{"formula": "polar o-phase (Pca21) HfO2 (001) film with 4 layers of metal ions and vacuum on both sides", "case": "polar axis along c, 1×2 cell, 1 O²⁻ moved from the negative to the positive face per 52 Å² cell, face polarity as cut", "xc": "r2SCAN+rVV10", "remark": "not checked against measurements; the film left that phase as it relaxed, and what it became depends on the search", "spacing between cation layers 1 and 2 (counted from the polarization's positive face) [Å]": 2.548, "spacing between cation layers 2 and 3 (counted from the polarization's positive face) [Å]": 2.639, "spacing between cation layers 3 and 4 (counted from the polarization's positive face) [Å]": 2.616}
{"formula": "free-standing Hf0.5Zr0.5O2 slab (parent phase: monoclinic P21/c, orientation: (010), cation layers: 6)", "case": "Hf and Zr occupying alternate planes, O adatoms in a peroxide configuration, 2 per side per 27 Å² surface cell", "xc": "r2SCAN+rVV10", "remark": "not checked against measurements", "spacing between cation layers 1 and 2 (counted from the surface, mean of both faces) [Å]": 2.361, "spacing between cation layers 2 and 3 (counted from the surface, mean of both faces) [Å]": 2.647, "spacing between cation layers 3 and 4 (counted from the surface, mean of both faces) [Å]": 2.587}
{"formula": "free-standing ZrO2 slab (parent phase: monoclinic P21/c, orientation: (001), cation layers: 8)", "case": "bare surfaces", "xc": "r2SCAN+rVV10", "remark": "not checked against measurements", "spacing between cation layers 1 and 2 (counted from the surface, mean of both faces) [Å]": 2.657, "spacing between cation layers 2 and 3 (counted from the surface, mean of both faces) [Å]": 2.648, "spacing between cation layers 3 and 4 (counted from the surface, mean of both faces) [Å]": 2.638, "spacing between cation layers 4 and 5 (counted from the surface, mean of both faces) [Å]": 2.635}